1. perovskite BaTiO3 with 1 La for Ba and 1 Al for Ti in 8 formula units, one quasi-random cell, stress-free, space group R3m, pseudocubic axes a ≤ b ≤ c, single domain at 0 K and fixed strain: LDA (remark: the same calculation in r2SCAN+rVV10 missed its lab check; seems to include a switch that may be irreversible; the cell is polar, so this may be a frozen ferroelectric's response) permittivity between fields of ±1 MV/cm (along c) 186, polarization induced by 1 MV/cm (along c, in the stiffer sense) 8.86 μC/cm², energy density stored at 1 MV/cm (along c, in the stiffer sense) 3.67 J/cm³, polarization induced by 1 MV/cm (along c, in the softer sense) 23.94 μC/cm², energy density stored at 1 MV/cm (along c, in the softer sense) 5.45 J/cm³
2. Ca-doped rock-salt BaO (1 Ca replacing Ba in 16 formula units), stress-free, space group R3m, pseudocubic axes a ≤ b ≤ c, single domain at 0 K and fixed strain: r2SCAN+rVV10 with PBEsol's Born charges and ε∞ (remark: not checked against measurements; seems to include a switch that may be irreversible; the cell is polar, so this may be a frozen ferroelectric's response) permittivity between fields of ±1 MV/cm (along c) 81.1, polarization induced by 1 MV/cm (along c, in the stiffer sense) 4.47 μC/cm², energy density stored at 1 MV/cm (along c, in the stiffer sense) 1.96 J/cm³, polarization induced by 1 MV/cm (along c, in the softer sense) 9.70 μC/cm², energy density stored at 1 MV/cm (along c, in the softer sense) 1.90 J/cm³
3. Ruddlesden-Popper phase Sr5Ti4O13 with 4 Ca substituted for Sr in a cell of 2 formula units, lowest arrangement found, stress-free, space group C2221, the ideal Ruddlesden-Popper cell's axes a ≤ b, single domain at 0 K and fixed strain: LDA (remark: the same calculation in r2SCAN+rVV10 missed its lab check) permittivity between fields of ±1 MV/cm (along b) 129, polarization induced by 1 MV/cm (along b) 11.32 μC/cm², energy density stored at 1 MV/cm (along b) 4.93 J/cm³
4. rutile TiO2 with 4 interstitial H and 1 Ti vacancy in 16 formula units, lowest arrangement found, stress-free, space group P1, the ideal rutile cell's axes a ≤ b, single domain at 0 K and fixed strain: LDA (remark: the same calculation in r2SCAN+rVV10 missed its lab check; the rutile cell can't hold a distortion that may lower it; the cell is polar, so this may be a frozen ferroelectric's response; undoped rutile TiO2 comes out much too soft) permittivity between fields of ±1 MV/cm (along c) 176, polarization induced by 1 MV/cm (along c, in the stiffer sense) 15.13 μC/cm², energy density stored at 1 MV/cm (along c, in the stiffer sense) 7.05 J/cm³, polarization induced by 1 MV/cm (along c, in the softer sense) 15.79 μC/cm², energy density stored at 1 MV/cm (along c, in the softer sense) 7.45 J/cm³